First-principles data

dissociative electron capture by gaseous SO$_2$H$_2$ to give S(O)H$_2$ + O⁻; ωB97M-V//ωB97X-D3(BJ) (remark: not checked against measurements); E$_{th}$ (thermochemical, 0 K): 2.82 eV
Co(SiH$_3$)⁻ + CO channel of dissociative attachment to Co(SiH$_3$)(CO) in the gas phase; B2GP-PLYP-D3(BJ)//ωB97X-D3(BJ) (remark: not checked against measurements; a ground state's spin is unsure; an electronic state is unsure); E$_{th}$ (thermochemical, 0 K): 1.33 eV